First-principles data

NbZr2CrN4 (I-4m2) / r²SCAN / magnetization M 0.42 μB per atom
Ru2CuAg2 (I4/mmm) / SevenNet-0 (machine-learned potential) / ΔH_f 0.32 eV/atom
Ru2YGeP (I4mm) / HISS / calculated bandgap energy 0.00 eV
Pt6GeSi2 (Fmmm) / PET-OMAD-S (machine-learned potential) / compression modulus 208 GPa